Computed values

r2SCAN+rVV10 predicts that RbTaCl6 (space group F-43m) has a net moment of 0.00 μB per atom.
HSE06+D3 predicts that demicheleite-(Cl) (bismuth sulfide chloride) (space group Pnma) has a net moment of 0.00 μB per atom.
r²SCAN predicts that tetragonal SrPtAs (space group I4_1md) has a net moment of 0.00 μB per atom.
r2SCAN+rVV10 gives tetragonal ZrHg5Cd3 (space group I4mm) a net moment of 0.00 μB per atom.
r²SCAN predicts that orthorhombic Na2AuP (space group Cmcm) has a net moment of 0.00 μB per atom.
PBE gives hexagonal CaCrC2 (space group P6_3/mmc) a net moment of 0.00 μB per atom.
r²SCAN predicts that tetragonal PbBiAuF8 (space group I-4) has a net moment of 0.00 μB per atom.
r²SCAN predicts that rhombohedral CsHf2O3(OH)3 (space group R3) has a net moment of 0.00 μB per atom.
r2SCAN+rVV10 predicts that MnPSe3 (space group R-3) has a net moment of 0.00 μB per atom.
r2SCAN+rVV10 predicts that tetragonal CsTlTe2 (space group I-4m2) has a net moment of 0.00 μB per atom.
r2SCAN+rVV10 gives Cu2FeGaS4 (space group I-4) a net moment of 0.00 μB per atom.
r2SCAN+rVV10 gives triclinic PdSCl2 (space group P-1) a net moment of 0.00 μB per atom.
r2SCAN+rVV10 gives monoclinic tantalum ditelluride (space group C2/m) a net moment of 0.00 μB per atom.
r²SCAN gives hexagonal TbPo (space group P-6m2) (remark: 4f moments left out) a net moment of 0.41 μB per atom.
r²SCAN gives cubic Ni7Ga8 (space group Pm-3m) a net moment of 0.00 μB per atom.
r2SCAN+D4 gives tetragonal HoOI (space group P4/nmm) (remark: 4f moments left out) a net moment of 0.00 μB per atom.
r²SCAN gives cubic cadmium monohydride (space group F-43m) a net moment of 0.00 μB per atom.
r2SCAN+rVV10 gives orthorhombic Cs2PbSe2 (space group Ibam) a net moment of 0.00 μB per atom.
r²SCAN predicts that orthorhombic PdAu2Al6 (space group Immm) has a net moment of 0.00 μB per atom.
r²SCAN gives Nb3ReOs2 (space group P-3m1) a net moment of 0.00 μB per atom.
r²SCAN predicts that trigonal LaPa3O9 (space group P3m1) has a net moment of 0.00 μB per atom.
r2SCAN+rVV10 gives orthorhombic Nd3Bi7 (space group Cmmm) (remark: 4f moments left out) a net moment of 0.00 μB per atom.
PBEsol gives monoclinic tellurium dioxide (space group P2_1/c) a net moment of 0.00 μB per atom.
HSE06 gives Sr2GaSbO6 (space group R-3) a net moment of 0.00 μB per atom.
r²SCAN gives Ac2PBr (space group R-3m) a net moment of 0.00 μB per atom.
r²SCAN gives orthorhombic Ca2Ir2Ge (space group Immm) a net moment of 0.00 μB per atom.
r²SCAN gives Na2BaUOS4 (space group Pm) a net moment of 0.00 μB per atom.
HSE06 gives wurtzite indium(III) nitride (space group P6_3mc) a net moment of 0.00 μB per atom.
PBEsol gives cubic MgZr3N (space group Pm-3m) a net moment of 0.00 μB per atom.
r²SCAN gives hexagonal Li2Cu3Al (space group P-62m) a net moment of 0.00 μB per atom.
r²SCAN gives α-Na2MgPb a net moment of 0.00 μB per atom.
r²SCAN predicts that MgCrHf2N4 (space group I-4m2) has a net moment of 0.36 μB per atom.